| Compound | System | Theory | Remark | Isotropic ¹⁷⁷Hf hyperfine coupling a [MHz] | Axial ¹⁷⁷Hf hyperfine coupling b (A∥ = a + 2b) [MHz] |
|---|---|---|---|---|---|
| m-HfO<sub>2</sub> | Cu-Al pair (Cu<sub>i</sub>–Al<sub>Hf</sub>), charge -1, spin 1/2, about C1 symmetry, nucleus: Hf with 7 O at 2.08 to 2.28 Å and 1 Cu at 2.60 Å, 2.6 Å from the atom with the most spin | DFT-HSE06 | hardly checked against measurements for such a metal; this charge is never the stable one; the orbital term is left out, and may be large; the isotropic part lacks core polarization | 27.0 | 8.08 |